DFT results

rVV10 run on calcite-type GaBO3 (R-3c), Si substituting for Ga, 1 in 8 finished: computed widest gap near the Fermi level = 3.984 eV, computed gap between filled and empty levels = 0.000 eV